Simulation summary

| Formula | Space group | Case | Functional | Remark | Result | expt. |
|---|---|---|---|---|---|---|
| tetragonal Ba2TaOsO6 | P4/mmm | - | DFT-LDA | doubtful | magnetic moment 0.0 Bohr magnetons per atom | - |
| cubic BaSnO3 | Pm-3m | started as Amm2 | GGA-PBEsol | doubtful | total (electronic + ionic) dielectric constant 21 | static permittivity = 18 (perovskite, 298 K) |